Computed values

With r²SCAN, we obtain for BaSrHf2O6 [Imm2] (at 20 GPa) an effective mass of electrons of 0.60 m₀.
With MACE-MPA-0 (machine-learned potential), we obtain for Hf₃Bi₂S₃ [P6̄2m] (remark: without LO-TO splitting) a maximum zone-center phonon frequency (no LO-TO splitting) of 277 cm⁻¹.
Calculations on ScP₂ [P6/mmm] with GGA-PBEsol yield an E_f of -0.58 eV per atom.
Calculations on hexagonal GaTe [P6₃/mmc] with LDA yield a C33 of 44.08 GPa, a C44 of 12.57 GPa and a Poisson's ratio (Voigt–Reuss–Hill average) of 0.254.
Calculations on Ti₂AgCu [P4mm] (biaxial ε_∥ = +1.5%, (001) plane) with LDA (remark: doubtful: it includes the strain energy of another functional's geometry) yield a strain energy of 11.51 meV atom⁻¹.
Calculations on CaSrTi2O6 [Pmm2] (-0.5% biaxial strain in the (001) plane) with r²SCANh yield a calculated smallest valence-to-conduction band gap at the same k-point of 3.757 eV.
Calculations on GeSi₇ [C2/m] (biaxial ε_∥ = +0.75%, (010) plane) with Tersoff (force field) yield a V/N of 20.5 Å3/atom.
With MACE-MPA-0 (machine-learned potential), we obtain for cubic Laves phase MgZn₂ (relaxed from the R32 structure) an energy relative to the P63/mmc phase of 10.30 meV atom⁻¹.
With r²SCAN, we obtain for α-PbO2-type MgH₂ (input symmetry: Pca21, No. 29) (remark: without LO-TO splitting) a maximum zone-center phonon frequency (no LO-TO splitting) of 1493 cm⁻¹.
With LDA (VWN), we obtain for a nanosheet of InGe₂SbS₅ an effective mass of electrons of 0.22 m₀.
Calculations on InAl₃O₆ [R32] (biaxial ε_∥ = +2%, (0001) plane) with HSE06@PBE yield a calculated band gap of 5.14 eV.
With GGA-PBE, we obtain for La₂LuTaO₇ [Cmmm] an E_f of -3.31 eV per atom.